Crystal	Case	Method	Remark	Result
the reaction TiCpCl3* + SiI3* → TiCpCl2* + SiClI3* on Si-terminated C54-TiSi2(111)	-	rev-vdW-DF2	this method puts whole depositions too far uphill	reaction energy relative to isolated adsorbed species, without coadsorbate interactions 0.67 eV
dissociation of adsorbed AlH(CH3O) into Al(CH3O)* and H* on Al-terminated Al3Ta(110)	-	r²SCAN+rVV10//rev-vdW-DF2	this method puts whole depositions too far uphill	reaction energy relative to isolated adsorbed species, without coadsorbate interactions 0.92 eV
the reaction cyclo[C(CC)CCHCHCHCH]* + O* → cyclo[C(CC)CCCHCHCH]* + OH* on Ru(10-15)	-	optB88-vdW//rev-vdW-DF2	not checked against measurements	reaction energy relative to isolated adsorbed species, without coadsorbate interactions 0.45 eV
bond scission in CCHCHCHC* to give CHCHCHC* and a carbon adatom on Rh(111) with a pre-existing oxygen adlayer of 6.0 atoms per nm²	A = 1.01 nm²	RPBE//rev-vdW-DF2	not checked against measurements	reaction energy relative to isolated adsorbed species, without coadsorbate interactions 1.29 eV
hydroxylated α-cristobalite SiO2(101) (single silanols, 4.9 OH/nm²)	reaction O-AlEt2* + H → O-AlEt(CH2CH2)* + H2 (hydrogen abstraction by a radical; following O-H* + AlEt3 → O-AlEt2* + C2H6; the grafted Al is bonded to one O and one OH of the surface), simulation cell of area 1.63 nm²	RPBE//r²SCAN+rVV10	not checked against measurements	overall reaction energy ΔE (isolated reactants → isolated products) -0.38 eV; relative energy of the adsorbed product state before desorption (separated reactants = 0) -0.38 eV; desorption energy E_des of the gaseous product 0.00 eV
bare Cu(111) slab	reaction [C4H9S]* + Zr(NMe2)4 → NMe2* + [C4H9S]Zr(NMe2)3 (Zr(NMe2)4 = tetrakis(dimethylamido)zirconium) at a full inhibitor layer of butanethiol (bound by BuSH → C4H9S* + ½ H2; 6.1 per nm²), less one molecule per cell,, supercell area of 1.48 nm²	rev-vdW-DF2//r²SCAN+rVV10	not checked against measurements; a surface atom is drawn up, over an unknown barrier; the separated products may be too high	overall reaction energy, separated reactants to separated products 1.88 eV
bare Mo(110)	reaction Mo(cht)(CO)3 → Mo(cht)(CO)3* (between the inhibitors; Mo(cht)(CO)3 = tricarbonyl(cycloheptatriene)molybdenum) at a full inhibitor layer of trimethoxy(propyl)silane (bound by Si(nPr)(OMe)3 → SiC5H13O2* + CH2O* + ½ H2; 2.0 per nm²), 1.54 nm² cell	optB88-vdW//r²SCAN+rVV10	not checked against measurements; the inhibitors move aside, over an unknown barrier	reaction energy from the separated reactants to the adsorbed products -2.00 eV
(110) surface of silicon with every outermost atom terminated by a single hydrogen atom	etch step H(g) → H (on the site's own Si), with the surface's Si-Si (the named bond) parted (the first reaction of H• near the Si-Si back bond of (*Si)(*SiH)SiH2; once the site has reacted with 1 H2), in-plane cell area of 1.25 nm²	r²SCAN+rVV10	not checked against measurements	reaction energy from separated reactants to product -1.49 eV